DFT results

Ni_i (intralayer) in free-standing monolayer 1T-PtSe$_2$ | HSE06 (remark: such sites, shapes and spins missed their lab check) | net spin moment (charge +1): 3 μB | distance from the Ni atom to its nearest neighbour, Se (charge +1): 2.39 Å | Bader charge of the Ni atom (charge +1): 0.74 e | net spin moment (charge 0): 2 μB | distance from the Ni atom to its nearest neighbour, Se (charge 0): 2.39 Å | Bader charge of the Ni atom (charge 0): 0.73 e
amorphous indium gallium zinc oxide with an atomic ratio of In:Ga:Zn = 1:3:6, Ga atom (neighbours O at 1.81, 1.84, 1.87 and 1.88 Å; nearest metal Zn at 2.89 Å; 2.83 Å from the defect) at interstitial H (charge 0; as H on metal; nearest metals Zn at 1.7 Å, Zn at 1.7 Å, Ga at 2.8 Å, Zn at 2.8 Å and Zn at 3.1 Å) | LAK on r2SCAN geometries (remark: a learned potential made the glass; the structure isn't a minimum in HSE06; the isotropic part lacks core polarization; this form is never the stable one in HSE06) | isotropic ⁶⁹Ga hyperfine coupling: -38.9 MHz | principal ⁶⁹Ga hyperfine value (smallest in size): -38.3 MHz | principal ⁶⁹Ga hyperfine value (middle in size): -39.0 MHz | principal ⁶⁹Ga hyperfine value (largest in size): -39.4 MHz